DFT results

SevenNet-0 (machine-learned potential) run on zinc-blende CdTe finished: B_0 = 34 GPa; vs lab value: bulk modulus 42.5 GPa (zincblende, ultrasonic)
PBE+D3 run on Mg3P2 [P-3m1] finished: B_0 = 66 GPa
MACE-MPA-0 (machine-learned potential) run on MgPbPt6O8 [Pm-3] finished: B_0 = 184 GPa
MACE-MPA-0 (machine-learned potential) run on ordered Mo0.5W0.5Co2 [F-43m] finished: B_0 = 226 GPa